First-principles data

Within WC, Li4BaP2 (R-3m) is found to have a calculated minimum direct band gap of 1.320 eV. Measurements on GaP0.8As0.2 (alloy, F-43m) find a smallest direct gap of 2.44 eV (polycrystal, 1e+17 carriers per cm³, 300 K, electroreflectance). Within TASK, ordered GaP0.8As0.2 (R3m) is found to have a calculated minimum direct band gap of 2.236 eV. CuHg2InTeS3 (P1) was studied in HSE06, where its calculated minimum direct band gap equals 0.659 eV and its orientationally averaged effective hole mass (harmonic average) equals 0.205 m_0. Within HSE06, CdZn6O7 (R3m) is found to have a calculated minimum direct band gap of 1.653 eV. Ba3MgTa2O9 (P-3m1) was studied in HSE06, where its calculated minimum direct band gap equals 5.110 eV. MgAg2GeSe4 (I-42m) was studied in TASK, where its calculated minimum direct band gap equals 1.226 eV. Within HSE06, CuZn2AlS4 (I-42m) is found to have a calculated minimum direct band gap of 3.099 eV. AlAsO4 (I4_1md) was studied in HSE06, where its calculated minimum direct band gap equals 2.845 eV and its orientationally averaged effective hole mass (harmonic average) equals 1.320 m_0. Within GW (G0W0 from LDA), CsRbCa2AsSb (P4mm) is found to have a calculated minimum direct band gap of 2.162 eV. Bi2OSe2 (C2/m) was studied in DD-r2SCANH, where its calculated minimum direct band gap equals 1.617 eV. CsLiS (P-6m2) (at the lattice parameters of CsLiSe) was studied in HSE06, where its calculated minimum direct band gap equals 3.246 eV. BaScGeF (P4/nmm) (+2% biaxial strain in the (110) plane, other dimensions held) was studied in BEEF-vdW, where its calculated minimum direct band gap equals 0.705 eV. Within LDA, MgIn2SnO6 (P-3m1) (remark: doubtful: the gap is so narrow that the bands may be crossed or inverted) is found to have a calculated minimum direct band gap of 0.096 eV. Within evGW0@PBEsol, delafossite AgAlO2 (R-3m) ((10-10) in-plane biaxial strain of +0.75%) is found to have a calculated minimum direct band gap of 3.703 eV. Within GW (G0W0 from PBEsol), B3As2Sb (I-4m2) (-1% biaxial strain in the (001) plane) is found to have a calculated minimum direct band gap of 1.462 eV. Within vdW-DF-C09, K2NaLiSSe (Pmm2) ((100) in-plane biaxial strain of +0.5%) is found to have a calculated minimum direct band gap of 2.590 eV.